Calculated properties

a free-standing (001) film of 6 cation layers cut from antipolar orthorhombic (Pbca) ZrO2 (indexed on a 10.1 × 5.3 × 5.1 Å cell, bare, doped with 2 N for O and 1 O vacancy per 53 Å² cell, dopants in the middle layers) was studied in one-shot HSE06 on r2SCAN+rVV10 orbitals and geometries (remark: not checked against measurements; the doped film is only metastable; the k-mesh can miss a band edge), where its ionization energy of the surface with the higher vacuum level equals 7.20 eV, its ionization energy of the surface with the lower vacuum level equals 6.43 eV, its electron affinity (EA) at the higher-vacuum-level face equals 2.95 eV, its electron affinity χ at the face with the lower vacuum level equals 2.19 eV and its computed bandgap energy (counting any surface states) equals 4.24 eV.
an unsupported 8-cation-layer Hf0.5Zr0.5O2 (112) slab cleaved from the tetragonal P42/nmc phase (1 O replaced (2 F for each) per 37 Å² surface cell per side, layer-by-layer Hf/Zr ordering, indices of the 3.6 × 3.6 × 5.2 Å bulk cell) was studied in r2SCAN+rVV10 (remark: the same calculation in HSE06 missed its lab check; it may have no barrier to the lower form; only metastable; the k-mesh can miss a band edge), where its depth of the bulk valence band maximum below the higher of the two surface vacuum levels equals 9.10 eV and its E_vac − E_VBM(bulk) on the side with the lower vacuum level equals 8.88 eV.